Simulation summary

amorphous InGaZnO4 (cooled at 270 K/ps), Zn atom (bonded to 4 O; 3.88 Å from the defect) at an O vacancy holding one H (charge -1; as H on metal; the missing O was bonded to 1 In, 1 Ga and 1 Zn; nearest metals Zn at 1.6 Å, In at 2.0 Å, Ga at 2.5 Å, Zn at 3.1 Å and Zn at 3.5 Å); HSE06 on r²SCAN geometries (remark: such values missed their lab check; a learned potential made the glass; it may ionize in a larger cell; metals trap two of the electrons, and in HSE06 such forms are almost never as stable as charge +1; includes a lasting rearrangement of the glass; the sign means little, as η is near 1); ⁶⁷Zn C_Q: 30.1 MHz